Calculated properties

| formula | case | functional | remark | interatomic distance of the attacked P from the double-bond O [Å] | P···Cl separation of the attacked centre and the guest molecule's Cl [Å] | distance between the attacking molecule's chlorine and the transferring hydrogen [Å] | d(O–H) between the double bond's O and the transferred H [Å] |
|---|---|---|---|---|---|---|---|
| borophosphosilicate glass with three B and two P to 14 Si (modelled as Si28B6P4O75) | reaction P=O + HCl → P(Cl)-OH of one molecule with one P=O bond, at one 1.45 Å bond picked for a low transition state and for a low product, with the attacked P bonded to 4 O, and the double bond's O to 1 P, with the molecule beside it, before it reacts | r²SCAN+rVV10 | the glass is a bond-switching model | 1.47 | 3.36 | 1.38 | 1.46 |